First-principles data

Calculations on CuAg<sub>3</sub>Br<sub>4</sub> (P-43m, no. 215) with LDA yield a formation energy of -0.4 eV/atom.
Calculations on CrMo<sub>2</sub>Ir<sub>6</sub>Zn<sub>3</sub> (Cmmm, no. 65) with SevenNet-l3i5 (machine-learned potential) yield a lowest optical phonon at the zone centre (negative if imaginary) of 72.33 cm⁻¹.
With HSE12, we obtain for rhombohedral Bi a density of states within about 0.2 eV of the Fermi level of 0.036 states/eV per atom.
Calculations on LaYO<sub>2</sub>F<sub>2</sub> (P4mm, no. 99) with r²SCAN yield a volume of 15 Å³/atom.
Calculations on ZrIr<sub>2</sub>SSe<sub>5</sub> (Cm, no. 8) (P = 1.5 GPa) with optPBE-vdW yield a volume of 22 Å³/atom.
With HSE, we obtain for CdIn2SiN4 (I-42m) (at 10 GPa) a computed smallest direct gap of 2.280 eV.
With PET-MAD-S 1.6 (machine-learned potential), we obtain for Cu<sub>4</sub>Zr<sub>2</sub>Se<sub>3</sub>S<sub>3</sub> (Cm, no. 8) (remark: without LO-TO splitting) a highest zone-center phonon frequency of 365 cm-1.
Calculations on TaS2IBr (P-1) with rVV10 (remark: doubtful) yield a hole mass (harmonic mean over directions) of 1.637 m_e.